Relaxed structures from a DFT study of these cases:
- a Ga vacancy with added 3 H near the interface of SiO2 on the polar faces of GaN
- a Ga vacancy near the interface of SiO2 on the polar faces of GaN

They can include metastable forms and reference structures, such as a clean host or a free molecule. Learned potentials proposed many of the starting structures, and made any amorphous part.

A periodic cell (Ga78H9N75O73Si33, charge +2), relaxed in HSE06:
268
Lattice="11.4786 0 0 -0.4415 11.4701 0 0.483 -0.349 25.1699" pbc="T T T"
N 2.309 8.85 0.439
N 8.464 7.205 0.508
N 4.6 11.116 0.604
N 9.387 4.186 0.705
N 6.251 4.884 0.746
N 3.228 5.736 0.714
N 0.123 6.482 0.715
N 5.417 8.013 0.686
N 10.716 9.564 0.828
N 1.894 0.46 0.855
N 10.319 1.193 0.91
N 7.202 1.931 0.899
N 1.013 3.47 0.85
N 7.728 10.354 0.856
N 4.114 2.723 0.965
Ga 8.017 5.435 1.244
Ga 1.884 7.065 1.242
Ga 10.258 7.736 1.236
Ga 4.078 9.351 1.195
Ga 3.725 0.883 1.331
Ga 11.127 4.743 1.348
Ga 7.204 8.548 1.306
Ga 1.035 10.088 1.302
Ga 6.763 0.117 1.364
Ga 8.982 2.436 1.425
Ga 2.767 3.998 1.418
Ga 5.001 6.207 1.355
Ga 0.569 1.705 1.487
Ga 5.882 3.188 1.511
Ga 9.463 10.893 1.479
N 8.062 5.498 3.248
N 1.896 7.049 3.24
N 10.254 7.779 3.239
N 4.092 9.321 3.212
N 6.754 0.127 3.335
N 3.679 0.893 3.329
N 11.148 4.727 3.318
N 4.985 6.259 3.308
N 7.193 8.539 3.273
N 1.024 10.071 3.279
N 0.586 1.68 3.418
N 8.954 2.442 3.388
N 5.869 3.193 3.432
N 2.766 3.976 3.361
N 9.426 10.85 3.412
Ga 3.211 5.768 3.92
Ga 0.122 6.525 3.888
Ga 8.512 7.26 3.914
Ga 5.416 8.054 3.895
Ga 2.353 8.812 3.911
Ga 10.748 9.54 3.934
Ga 7.642 10.324 3.941
Ga 4.551 11.08 3.938
Ga 1.917 0.375 3.951
Ga 10.292 1.173 4.011
Ga 7.194 1.903 3.995
Ga 4.086 2.68 3.986
Ga 1.002 3.475 3.983
Ga 9.377 4.243 3.95
Ga 6.322 4.996 3.954
N 1.893 0.382 5.914
N 7.171 1.924 5.938
N 4.073 2.698 5.947
N 0.99 3.465 5.923
N 9.364 4.253 5.911
N 6.303 5.005 5.907
N 3.21 5.761 5.873
N 0.117 6.525 5.874
N 8.504 7.279 5.886
N 5.422 8.053 5.884
N 2.341 8.826 5.881
N 10.744 9.559 5.897
N 7.638 10.339 5.902
N 4.547 11.099 5.907
N 10.284 1.17 5.964
Ga 3.649 0.894 6.545
Ga 8.935 2.459 6.527
Ga 5.854 3.222 6.543
Ga 2.74 3.993 6.542
Ga 11.14 4.735 6.52
Ga 4.968 6.264 6.501
Ga 1.895 7.038 6.489
Ga 10.263 7.796 6.529
Ga 7.193 8.564 6.504
Ga 9.413 10.829 6.533
Ga 6.754 0.138 6.553
Ga 0.591 1.675 6.556
Ga 8.044 5.518 6.581
Ga 4.106 9.318 6.569
Ga 1.013 10.083 6.568
N 1.911 7.047 8.428
N 6.765 0.151 8.514
N 3.635 0.918 8.496
N 0.606 1.671 8.514
N 8.915 2.463 8.456
N 5.837 3.247 8.496
N 2.697 4.006 8.492
N 11.131 4.72 8.469
N 4.931 6.185 8.47
N 10.242 7.805 8.493
N 7.272 8.614 8.474
N 4.039 9.401 8.486
N 0.997 10.099 8.549
N 9.441 10.823 8.485
N 8.014 5.524 8.553
H 6.303 8.47 8.748
H 5.043 7.156 8.751
Ga 10.271 1.182 9.008
Ga 0.142 6.523 8.995
Ga 7.159 1.958 9.126
Ga 4.051 2.731 9.059
Ga 9.363 4.226 9.123
Ga 2.348 8.799 9.125
Ga 4.549 11.128 9.115
Ga 1.909 0.399 9.232
Ga 0.96 3.454 9.188
Ga 3.167 5.751 9.179
Ga 8.503 7.281 9.215
Ga 10.739 9.545 9.22
Ga 7.691 10.391 9.178
Ga 6.266 4.985 9.256
H 5.587 7.907 10.485
N 10.228 1.193 10.88
N 3.977 2.771 10.94
N 0.213 6.528 10.863
N 7.118 1.962 11.07
N 9.346 4.219 11.057
N 3.221 5.782 11.111
N 2.372 8.809 11.078
N 7.741 10.369 11.119
N 4.536 11.163 11.095
N 0.883 3.435 11.213
N 8.497 7.284 11.181
N 1.927 0.416 11.279
N 6.202 4.965 11.26
N 10.784 9.491 11.252
N 5.491 8.049 11.49
Ga 4.112 9.372 11.471
Ga 11.087 4.851 11.614
Ga 6.798 0.169 11.709
Ga 3.745 1.058 11.744
Ga 0.42 1.571 11.72
Ga 8.917 2.425 11.655
Ga 5.713 3.117 11.733
Ga 10.344 7.601 11.691
Ga 9.538 10.926 11.687
Ga 2.7 3.994 11.778
Ga 8.012 5.457 11.78
Ga 1.883 7.019 11.754
Ga 1.087 10.047 11.926
Ga 7.33 8.647 11.979
Ga 4.894 6.212 12.068
O 10.615 6.069 13.05
O 10.961 0.365 13.171
O 4.873 2.056 13.193
H 2.735 3.979 13.314
H 1.646 6.994 13.282
O 8.941 2.011 13.409
O 6.192 11.263 13.43
O 8.188 5.316 13.557
O 7.475 8.963 13.746
O 1.488 9.769 13.654
O 4.78 6.304 13.864
Si 9.825 0.965 14.252
Si 9.6 5.593 14.259
Si 7.085 10.383 14.437
O 8.498 11.168 14.737
Si 4.943 2.436 14.811
O 6.054 3.631 14.876
O 10.16 4.263 14.948
O 3.139 8.054 14.878
Si 2.382 9.484 14.955
O 3.557 10.61 14.967
Si 3.892 6.653 15.172
O 3.487 2.938 15.292
O 2.754 5.489 15.335
O 9.609 6.834 15.286
O 10.582 1.705 15.458
O 5.393 1.199 15.724
O 0.971 3.497 15.716
O 6.11 10.274 15.73
Si 10.882 3.222 15.953
Si 2.475 4.019 15.955
O 7.354 5.844 16.023
Si 4.726 11.083 15.993
Si 6.764 4.318 16.172
O 1.522 9.552 16.299
Si 8.502 6.94 16.454
O 4.734 6.78 16.578
O 7.891 3.304 16.71
O 8.178 8.514 16.678
O 10.494 9.845 16.854
O 5.605 4.446 17.296
O 10.326 3.36 17.476
O 2.656 4.098 17.529
Si 0.484 9.572 17.513
Si 9.023 9.636 17.506
O 4.221 10.814 17.496
O 8.121 10.964 17.69
Si 5.253 5.923 17.884
O 9.098 6.445 17.869
Si 8.799 3.2 18.059
O 0.53 8.145 18.295
O 0.893 10.775 18.534
O 6.592 6.42 18.693
O 8.559 1.811 18.822
Si 2.743 4.846 18.942
Si 4.88 -0.19 19.034
Si 8.012 0.305 18.996
O 4.062 5.793 18.957
O 9.387 9.188 19.022
O 6.424 0.247 19.147
O 8.335 4.35 19.107
Si 8.123 5.957 19.071
O 1.451 5.781 19.201
O 4.002 1.146 19.306
Si 0.989 7.281 19.589
O 2.885 3.634 19.975
O 4.028 10.027 20.002
Si 1.191 -0.16 20.063
O 2.268 8.021 20.24
O 1.645 1.375 20.289
Si 3.118 2.08 20.3
O 8.155 11.077 20.343
Si 9.432 10.098 20.368
O 8.595 6.615 20.458
O 10.698 11.086 20.505
O 11.229 7.13 20.645
Si 2.869 9.354 20.926
O 1.682 10.439 21.048
Si 9.768 7.36 21.286
O 9.469 8.941 21.483
O 3.938 2.185 21.689
O 5.372 0.052 22.326
O 3.248 8.922 22.458
Si 4.833 1.476 22.804
O 9.664 6.751 22.816
O 5.734 8.956 23.413
O 4.941 4.493 23.495
O 1.135 7.637 23.523
O 6.033 2.244 23.589
O 9.781 2.222 23.634
O 11.072 4.581 23.551
O 2.34 5.031 23.568
O 8.376 4.419 23.652
O 6.979 6.556 23.655
O 7.8 -0.25 23.834
O 1.133 1.181 23.754
O 4.276 6.917 23.812
O 8.314 8.626 23.849
Si 2.302 8.691 23.765
Ga 5.618 10.697 23.754
Ga 6.614 4.004 23.946
Ga 0.775 5.888 23.906
Si 8.534 7.04 23.928
O 1.652 10.186 23.888
O 9.922 10.639 23.855
O 3.718 1.006 23.961
Si 9.801 3.763 24.044
Ga 10.864 0.885 24.087
Si 3.788 5.384 24.079
Si 5.744 7.553 24.079
Si 2.325 0.265 24.258
Si 8.454 10.158 24.252
H 7.66 1.55 25.043
H 1.505 3.064 24.998
H 11.146 9.338 24.982
H 4.687 2.391 25.12
